{"compound": "LiAlS2 (lithium aluminum disulfide)", "space_group": "I-42d", "system": "temperature: 300", "method": "r²SCAN", "lattice thermal conductivity along c at 300 K by the Boltzmann equation in r2SCAN [W/(m K)]": 25.49}
{"compound": "KGa3SnP4", "space_group": "P3m1", "system": "temperature: 300", "method": "r2SCAN+rVV10", "lattice thermal conductivity along c at 300 K by the Boltzmann equation in r2SCAN [W/(m K)]": 3.27}